Calculations on O₇P₂Si [P6₃/m] with r²SCAN shifted to the HSE06 gap yield a photon energy hν at the 1 per micron onset of direct absorption of 9.02 eV, a theoretical absorption onset energy minus bandgap of 0.82 eV, a photon energy hν at the 10 per micron onset of direct absorption of 10.02 eV, an α_dir(589 nm) of 0.00 per μm and an ideal solar cell efficiency for a 0.5 μm thick absorber with direct absorption only of 0.0 %. Calculations on CoF₅Fr₂ [Pmmm] with r²SCAN+U shifted to the HSE06 gap yield a photon energy hν at the 1 per micron onset of direct absorption of 4.70 eV, a theoretical absorption onset energy minus bandgap of 0.63 eV, a photon energy hν at the 10 per micron onset of direct absorption of 4.75 eV, an α_dir(589 nm) of 0.00 per μm and an ideal solar cell efficiency for a 0.5 μm thick absorber with direct absorption only of 0.0 %. Calculations on O₉PbUV₂ [P2₁/c] with r²SCAN shifted to the HSE06 gap yield a photon energy hν at the 1 per micron onset of direct absorption of 4.04 eV, a theoretical absorption onset energy minus bandgap of 0.09 eV, a photon energy hν at the 10 per micron onset of direct absorption of 4.33 eV, an α_dir(589 nm) of 0.00 per μm and an ideal solar cell efficiency for a 0.5 μm thick absorber with direct absorption only of 0.0 %. With r²SCAN shifted to the HSE06 gap, we obtain for Mg3HgS4 [Pmn21] a photon energy hν at the 1 per micron onset of direct absorption of 3.26 eV, a theoretical absorption onset energy minus bandgap of 0.04 eV, a photon energy hν at the 10 per micron onset of direct absorption of 3.91 eV, an α_dir(589 nm) of 0.00 per μm and an ideal solar cell efficiency for a 0.5 μm thick absorber with direct absorption only of 2.5 %. Calculations on CaCs₂O₄Zn₂ [C2/m] with r²SCAN shifted to the HSE06 gap yield a photon energy hν at the 1 per micron onset of direct absorption of 3.86 eV, a theoretical absorption onset energy minus bandgap of 0.06 eV, a photon energy hν at the 10 per micron onset of direct absorption of 4.94 eV, an α_dir(589 nm) of 0.00 per μm and an ideal solar cell efficiency for a 0.5 μm thick absorber with direct absorption only of 0.2 %. Calculations on Cs4SnS4 [P42/nmc] with r²SCAN+rVV10 shifted to the HSE06 gap yield a photon energy hν at the 1 per micron onset of direct absorption of 3.85 eV, a theoretical absorption onset energy minus bandgap of 0.33 eV, a photon energy hν at the 10 per micron onset of direct absorption of 4.06 eV, an α_dir(589 nm) of 0.00 per μm and an ideal solar cell efficiency for a 0.5 μm thick absorber with direct absorption only of 0.3 %. Calculations on Cu(C₃H₄O₃N)₂·2H₂O [P1̄] with r²SCAN+rVV10 shifted to the HSE06 gap yield a photon energy hν at the 1 per micron onset of direct absorption of 5.54 eV, a theoretical absorption onset energy minus bandgap of 1.38 eV, a photon energy hν at the 10 per micron onset of direct absorption of 5.69 eV, an α_dir(589 nm) of 0.00 per μm and an ideal solar cell efficiency for a 0.5 μm thick absorber with direct absorption only of 0.0 %. With r²SCAN shifted to the HSE06 gap, we obtain for CeO₅Te [C2/c] a photon energy hν at the 1 per micron onset of direct absorption of 3.27 eV, a theoretical absorption onset energy minus bandgap of 0.28 eV, a photon energy hν at the 10 per micron onset of direct absorption of 3.69 eV, an α_dir(589 nm) of 0.00 per μm and an ideal solar cell efficiency for a 0.5 μm thick absorber with direct absorption only of 2.2 %. With r²SCAN+rVV10 shifted to the HSE06 gap, we obtain for C4H4FN3O [P21/c] a photon energy hν at the 1 per micron onset of direct absorption of 4.50 eV, a theoretical absorption onset energy minus bandgap of 0.49 eV, a photon energy hν at the 10 per micron onset of direct absorption of 4.55 eV, an α_dir(589 nm) of 0.00 per μm and an ideal solar cell efficiency for a 0.5 μm thick absorber with direct absorption only of 0.0 %. With r²SCAN+U shifted to the HSE06 gap, we obtain for LiFeSiO4 [Pc] a photon energy hν at the 1 per micron onset of direct absorption of 4.51 eV, a theoretical absorption onset energy minus bandgap of 0.06 eV, a photon energy hν at the 10 per micron onset of direct absorption of 4.67 eV, an α_dir(589 nm) of 0.00 per μm and an ideal solar cell efficiency for a 0.5 μm thick absorber with direct absorption only of 0.0 %. With r²SCAN+rVV10 shifted to the HSE06 gap, we obtain for Ac₂K₃S₆Y [C2/m] a photon energy hν at the 1 per micron onset of direct absorption of 3.83 eV, a theoretical absorption onset energy minus bandgap of 0.21 eV, a photon energy hν at the 10 per micron onset of direct absorption of 4.02 eV, an α_dir(589 nm) of 0.00 per μm and an ideal solar cell efficiency for a 0.5 μm thick absorber with direct absorption only of 0.2 %. With r²SCAN+U+rVV10 shifted to the HSE06 gap, we obtain for Cl₉HgMn₂Rb₃ [P3̄m1] a photon energy hν at the 1 per micron onset of direct absorption of 2.98 eV, a theoretical absorption onset energy minus bandgap of 0.18 eV, a photon energy hν at the 10 per micron onset of direct absorption of 3.84 eV, an α_dir(589 nm) of 0.00 per μm and an ideal solar cell efficiency for a 0.5 μm thick absorber with direct absorption only of 4.8 %. Calculations on F₅LiRbTl [C2/c] with r²SCAN shifted to the HSE06 gap yield a photon energy hν at the 1 per micron onset of direct absorption of 5.71 eV, a theoretical absorption onset energy minus bandgap of 0.50 eV, a photon energy hν at the 10 per micron onset of direct absorption of 6.10 eV, an α_dir(589 nm) of 0.00 per μm and an ideal solar cell efficiency for a 0.5 μm thick absorber with direct absorption only of 0.0 %. Calculations on FrLiO₄W [I4̄] with r²SCAN+U shifted to the HSE06 gap yield a photon energy hν at the 1 per micron onset of direct absorption of 6.64 eV, a theoretical absorption onset energy minus bandgap of 0.72 eV, a photon energy hν at the 10 per micron onset of direct absorption of 6.85 eV, an α_dir(589 nm) of 0.00 per μm and an ideal solar cell efficiency for a 0.5 μm thick absorber with direct absorption only of 0.0 %. With r²SCAN shifted to the HSE06 gap, we obtain for ordered Ba₀.₅Sr₀.₅HF₃ [C2/c] a photon energy hν at the 1 per micron onset of direct absorption of 9.24 eV, a theoretical absorption onset energy minus bandgap of 0.10 eV, a photon energy hν at the 10 per micron onset of direct absorption of 10.28 eV, an α_dir(589 nm) of 0.00 per μm and an ideal solar cell efficiency for a 0.5 μm thick absorber with direct absorption only of 0.0 %. Calculations on Ca₂Na₂O₆W [C2/m] with r²SCAN shifted to the HSE06 gap yield a photon energy hν at the 1 per micron onset of direct absorption of 5.20 eV, a theoretical absorption onset energy minus bandgap of 0.20 eV, a photon energy hν at the 10 per micron onset of direct absorption of 5.47 eV, an α_dir(589 nm) of 0.00 per μm and an ideal solar cell efficiency for a 0.5 μm thick absorber with direct absorption only of 0.0 %.